r2SCAN meta-GGA run on half-Heusler MgNiBi finished: relative energy of the ZrBeSi-type structure = 245 meV/atom